Computed values

CHF3 on trimethylsilylated α-cristobalite SiO2(101) (2.4 OSiMe3 and 2.4 OH per nm²), associative (non-dissociative) adsorption at 0.61 nm⁻² by r2SCAN+rVV10 (remark: one of several forms of this termination) => shortest nonbonded F···H distance between adsorbate F and surface H 2.21 Å, maximum adsorption-induced C–F bond length change 0.006 Å, maximum adsorption-induced C–H bond length change -0.003 Å